Simulation summary

methyl-functionalized amorphous SiO2 (model of SiOCH) with 2.8 Si-CH3/nm² and 1.4 OH/nm², reaction [CH3O3S]* + Ru(EtCp)2 → EtCp* + [CH3O3S]Ru(EtCp) (Ru(EtCp)2 = bis(ethylcyclopentadienyl)ruthenium) at a full inhibitor layer of methanesulfonic acid (bound by MeSO3H + OH* → CH3SO3* + H2O; 0.7 per nm²), surface cell area 1.45 nm², p = 10 Pa | transition-state theory on HSE06-D3(BJ)//r2SCAN+rVV10 (remark: not checked against measurements; a higher saddle may lie on the way; from a constrained structure, not a true saddle; one patch of a glass that a learned potential made; the slab may have a lower form; with estimated vibrations) | log10 of the site-normalised net rate (s⁻¹) at 150 °C, parallel reactions not considered: -43.4 | log10 of the site-normalised net rate (s⁻¹) at 250 °C, parallel reactions not considered: -35.3 | log10 of the site-normalised net rate (s⁻¹) at 350 °C, parallel reactions not considered: -29.8
amorphous Al2O3 with 7.2 OH/nm², reaction MoCl5 → MoCl4* + Cl* at a full inhibitor layer of butylsilane (bound by SiH3(nBu) + H* → SiC4H11* + H2; 2.7 per nm²), less one molecule per cell,, surface cell area 1.11 nm², p = 10 Pa | transition-state theory on optB88-vdW//r2SCAN+rVV10 (remark: not checked against measurements; from a constrained structure, not a true saddle; in the adsorbed product the ligand only bridges to the surface; one patch of a glass that a learned potential made; the constraint may raise the top; the product can fall back, so it assumes a further step that takes 1 s; the slab has a lower form; with estimated vibrations) | log10 of the site-normalised net rate (s⁻¹) at 250 °C, parallel reactions not considered: -3.9 | log10 of the site-normalised net rate (s⁻¹) at 400 °C, parallel reactions not considered: -6.1 | log10 of the site-normalised net rate (s⁻¹) at 550 °C, parallel reactions not considered: -7.5